DFT results

zinc-blende Si₀.₅Ge₀.₅, defect pair of hydrogen at an interstitial site and a vacancy on the silicon sublattice (Hᵢ–V(Si)), an ordered alloy, charge 0, Cs symmetry, atom: the defect's H, with 1 Ge as neighbours
functional: DFT-r2SCAN
harmonic ZPE(H) − ZPE(D): 56 meV

4H-SiC, defect pair of hydrogen at an interstitial site and magnesium replacing silicon (Hᵢ–Mg(Si)), 4H polytype, charge 0, C1 but nearly Cs symmetry, atom: the defect's H, with 1 C and 1 Mg as neighbours
functional: DFT-r2SCAN
harmonic ZPE(H) − ZPE(D): 85 meV